With r2SCAN+rVV10, we obtain for a loss peak (mostly the O-H stretch of weakly hydrogen-bonded OH bonded to Si; the lower in wavenumber of 2 such) in the infrared difference spectrum (after less before, reacting groups only, field normal to the surface, 20 cm-1 line width) of the step O-H* + Hf(OMe)4 → O-Hf(OMe)3* + MeOH on low-cristobalite SiO2(101) (single-silanol coverage: 4.9 nm⁻²) (1.6 nm² cell) (remark: not checked against measurements; the product may have lower forms) an IR int. loss (normalized per cell, height-matched single line) of 51 km/mol.